DFT results

## K2SiH6 (11-20) surface [No. 164], 10.6 Å thin film
r²SCAN results
γ_surf: 0.45 J m⁻²

## LaRuGe [P4/nmm]
PET-OMat-S (machine-learned potential) results
cell volume per atom: 22.4 Å^3/atom

## MoPt9Cu2 [P4/mmm], neutral Pt vacancy (site 3 of 4), 48-atom cell, from the pure elements
BEEF-vdW results
remark: doubtful: it includes the strain energy of another functional's geometry
E_f: 1.08 eV

## Sn4Ir [No. 12]
GGA-PBEsol results
DOS within ~0.4 eV of EF: 0.374 states/eV per atom

## Ag2CuSnSe4 [I-4], (100) surface, 11.7 Å film
HSE results
computed band gap Eg: 0.18 eV

## Pb3SeSTe [No. 15]
rSCAN results
remark: doubtful: it includes the strain energy of another functional's geometry
energy relative to the composition-weighted average of Pb3S2Te and Pb3Se2Te in their Immm forms: 2.434 meV atom⁻¹

## CrHf2N3 [No. 139]
PET-OMat-S (machine-learned potential) results
Hill-averaged shear modulus GH: 130.4 GPa
Young's modulus (Voigt–Reuss–Hill average): 330.7 GPa
C11: 441.0 GPa
C12: 160.6 GPa
C13: 132.5 GPa
C33: 408.3 GPa

## perovskite NiLiH3, oxygen-on-hydrogen substitution, 1/24 substitution
r²SCAN results
ΔE_sub: -1.70 eV

## Ba4ZnCuH12 [Cmmm]
r²SCAN results
remark: doubtful: the cell and its end members may not have kept one structure
energy relative to the composition-weighted average of Ba2CuH6 and Ba2ZnH6 in their I4/mmm forms: 11.24 meV atom⁻¹

## Pt5MoV4 (110) surface [No. 123], 7.6 Å thin film
HSE12 results
remark: doubtful: it includes the strain energy of another functional's geometry
γ_surf: 2.96 J m⁻²

## hexagonal NbSi2 (11-20) surface, 4.0 Å thin film
r²SCAN+SOC results
remark: doubtful: it includes the strain energy of another functional's geometry
γ_surf: 2.10 J m⁻²

## AlPt3 [No. 140], niobium-on-aluminum substitution, 12.5% Nb doping
LDA results
DOS within ~0.4 eV of EF: 0.517 states/eV per atom